DFT results

## SrLaInSiO6 (R3, rhombohedral)
r²SCAN results
density: 6.53 g/cm^3
E_compound − E_competing phases: 146 meV atom⁻¹
E_coh per atom: 5.91 eV per atom

## Na3HgRu4O12 (R3)
HSE results
density: 5.79 g/cm^3

## Sr2ZnSi2O7 (P-421m)
r²SCAN results
density: 4.10 g/cm^3
E_coh per atom: 5.88 eV per atom

## MgZnAl4As4Te2 (Pmc21, orthorhombic)
r²SCAN results
density: 4.10 g/cm^3
E_coh per atom: 3.43 eV per atom

## CaRhSi (Pnma, orthorhombic)
r²SCAN results
density: 5.28 g/cm^3
E_compound − E_competing phases: 56 meV atom⁻¹
E_coh per atom: 4.91 eV per atom
N(E_F): 0.43 per eV per atom

## TlAgMgCdSe4 (P-42c, tetragonal), spin-paired calculation
r²SCAN results
density: 5.60 g/cm^3
E_coh per atom: 2.90 eV per atom

## Cu7Al2O10 (C2/m)
GGA-PBEsol results
density: 5.61 g/cm^3
E_compound − E_competing phases: 57 meV atom⁻¹
N(E_F): 0.42 per eV per atom

## Ra9Hg2Se9 (I4/mmm, tetragonal)
r2SCAN+rVV10 results
density: 6.86 g/cm^3
E_compound − E_competing phases: 14 meV atom⁻¹
E_coh per atom: 4.05 eV per atom